| Crystal | Case | Theory | Remark | Result |
|---|---|---|---|---|
| solid Rh(C15H27Si)(C6H10) (C15H27Si has SMILES Cc1c(C)c([Si](C)(C)C(C)(C)C)[c-](C)c1C, C6H10 has SMILES C=C(C)C(=C)C) | molecular crystal in the P-1 structure, primitive cell of 2 formula units | rev-vdW-DF2 | this method missed its lab check on differences between like compounds; this functional's sublimation energies depend on the pseudopotentials | sublimation energy at 0 K without ZPE 126.2 kJ mol⁻¹; Δ_subH at 298 K (approximated by static Δ_subE − 2RT) 121.2 kJ mol⁻¹; cohesive energy of the crystal relative to unrelaxed molecules 129.1 kJ mol⁻¹; molecular relaxation energy (gas-phase minimum minus isolated molecule at its crystal geometry) -3.0 kJ mol⁻¹ |
| sublimation Al2(NHtBu)2(NMe2)4(s) → Al2(NHtBu)2(NMe2)4(g) | molecular crystal in the P21/c structure, primitive cell of 2 formula units | PBE0-D4//rev-vdW-DF2 | the same calculation in rev-vdW-DF2 missed its lab check on differences between like compounds | sublimation energy at 0 K without ZPE 107.4 kJ mol⁻¹; Δ_subH at 298 K (approximated by static Δ_subE − 2RT) 102.4 kJ mol⁻¹; DFT-D4 dispersion term in the electronic sublimation energy 127.3 kJ mol⁻¹ |
| sublimation Li8(OtBu)8(s) → Li8(OtBu)8(g) | crystalline molecular solid, I-4 symmetry, primitive-cell Z = 1 | PBE0-D4//rev-vdW-DF2 | the same calculation in rev-vdW-DF2 missed its lab check on differences between like compounds; the crystal's structure is less sure, from a coarse mesh | sublimation energy at 0 K without ZPE 137.4 kJ mol⁻¹; latent heat of sublimation at 298 K 134.6 kJ mol⁻¹; DFT-D4 dispersion term in the electronic sublimation energy 167.3 kJ mol⁻¹ |
| solid W(C10H16Si)(CO)3 (C10H16Si has SMILES Cc1ccc([Si](C)(C)C)cc1) | P21/c molecular solid, 4 f.u. in each primitive cell, hypothetical packing borrowed from the analogous chromium compound | PBE0-D4//rev-vdW-DF2 | the same calculation in rev-vdW-DF2 missed its lab check on differences between like compounds | sublimation energy at 0 K without ZPE 117.6 kJ mol⁻¹; Δ_subH at 298 K (approximated by static Δ_subE − 2RT) 112.6 kJ mol⁻¹; DFT-D4 dispersion term in the electronic sublimation energy 110.2 kJ mol⁻¹ |
| solid Li2(diglyme)(hfac)2(H2O) | molecular solid, space group P-1, 2 f.u. per primitive cell, ordered approximation to the disordered crystal | PBE0-D4//rev-vdW-DF2 | the same calculation in rev-vdW-DF2 missed its lab check on differences between like compounds | sublimation energy at 0 K without ZPE 150.6 kJ mol⁻¹; Δ_subH at 298 K (approximated by static Δ_subE − 2RT) 145.6 kJ mol⁻¹; DFT-D4 dispersion term in the electronic sublimation energy 119.2 kJ mol⁻¹ |
| solid Ga(C11H24NOS)3 (C11H24NOS has SMILES CCN(CC)CC([O-])CSC(C)(C)C) | molecular crystal in the P-1 structure, primitive cell of 2 formula units | r²SCAN+rVV10//rev-vdW-DF2 | the same calculation in rev-vdW-DF2 missed its lab check on differences between like compounds | sublimation energy at 0 K without ZPE 216.0 kJ mol⁻¹; Δ_subH at 298 K (approximated by static Δ_subE − 2RT) 211.0 kJ mol⁻¹ |
| solid Zn(hmds)2 | molecular crystal, space group P21/c, 4 formula units per primitive cell | rev-vdW-DF2 | this method missed its lab check on differences between like compounds; this functional's sublimation energies depend on the pseudopotentials | sublimation energy at 0 K without ZPE 116.8 kJ mol⁻¹; latent heat of sublimation at 298 K 112.3 kJ mol⁻¹; cohesive energy of the crystal relative to unrelaxed molecules 121.9 kJ mol⁻¹; molecular relaxation energy (gas-phase minimum minus isolated molecule at its crystal geometry) -5.2 kJ mol⁻¹ |
| solid Ti(C14H24N)(C7H7) (C14H24N has SMILES Cc1c(C(C)(C)C)[n-]c(C(C)(C)C)c1C, C7H7 has SMILES C1=CC=C[CH-]C=C1) | molecular crystal, space group P212121, 4 formula units per primitive cell, hypothetical packing copied from the Zr analogue | r²SCAN-D4//rev-vdW-DF2 | the same calculation in rev-vdW-DF2 missed its lab check on differences between like compounds | sublimation energy at 0 K without ZPE 107.7 kJ mol⁻¹; Δ_subH at 298 K (approximated by static Δ_subE − 2RT) 102.7 kJ mol⁻¹; DFT-D4 dispersion term in the electronic sublimation energy 75.4 kJ mol⁻¹ |
| solid Zr(C11H23N2)(C5Me5)(Me)2 (C11H23N2 has SMILES CCN=C([N-]C(C)(C)C)C(C)(C)C) | molecular solid, space group P21/c, 4 f.u. per primitive cell, ordered approximation to the disordered crystal | PBE0-D4//rev-vdW-DF2 | the same calculation in rev-vdW-DF2 missed its lab check on differences between like compounds | sublimation energy at 0 K without ZPE 107.7 kJ mol⁻¹; Δ_subH at 298 K (approximated by static Δ_subE − 2RT) 102.8 kJ mol⁻¹; DFT-D4 dispersion term in the electronic sublimation energy 125.3 kJ mol⁻¹ |
| the sublimation 1/2 Ga2Cl4H2(s) → GaCl2H(g) | molecular crystal, space group C2/c, 2 formula units per primitive cell | r²SCAN-D4//rev-vdW-DF2 | the same calculation in rev-vdW-DF2 missed its lab check on differences between like compounds | sublimation energy at 0 K without ZPE 94.4 kJ mol⁻¹; latent heat of sublimation at 298 K 89.0 kJ mol⁻¹ |
| solid Ga(py)Cl2H | molecular crystal, space group P-1, 4 formula units per primitive cell | rev-vdW-DF2 | this method missed its lab check on differences between like compounds; this functional's sublimation energies depend on the pseudopotentials | sublimation energy at 0 K without ZPE 107.9 kJ mol⁻¹; Δ_subH at 298 K (approximated by static Δ_subE − 2RT) 102.9 kJ mol⁻¹; cohesive energy of the crystal relative to unrelaxed molecules 115.6 kJ mol⁻¹; molecular relaxation energy (gas-phase minimum minus isolated molecule at its crystal geometry) -7.7 kJ mol⁻¹ |
| sublimation Al2(C5H9O2)2(C4H9)4(s) → Al2(C5H9O2)2(C4H9)4(g) (C5H9O2 has SMILES [O-]CC1CCCO1, C4H9 has SMILES [CH2-]C(C)C) | crystalline molecular solid, P-1 symmetry, primitive-cell Z = 1 | r²SCAN-D4//rev-vdW-DF2 | the same calculation in rev-vdW-DF2 missed its lab check on differences between like compounds | sublimation energy at 0 K without ZPE 162.4 kJ mol⁻¹; Δ_subH at 298 K (approximated by static Δ_subE − 2RT) 157.4 kJ mol⁻¹; DFT-D4 dispersion term in the electronic sublimation energy 104.0 kJ mol⁻¹ |